[r²SCAN] LaAm3N4 (Cmmm): plasma frequency ωp = 1.84 eV, vF,rms = 1.95 ×10⁵ m/s, electrical resistivity times electron MFP = 30.3 ×10⁻¹⁶ Ω m², plasma frequency along the direction where it is lowest = 1.39 eV, max. plasma freq. = 2.25 eV, ρλ along the most favorable axis = 20.3 ×10⁻¹⁶ Ω m²